Simulation summary

Task: estimate the r²SCAN result for Ga₅PAs₄ (I4̄m2) (-0.8% (001) biaxial strain).
Answer: lowest q = 0 optical phonon frequency ν_opt (minus sign if imaginary) 64.63 cm⁻¹

Task: estimate the SevenNet-l3i5 (machine-learned potential) result for Rb₂NaZrOF₅ (I4mm).
Answer: enthalpy of formation -3.13 eV per atom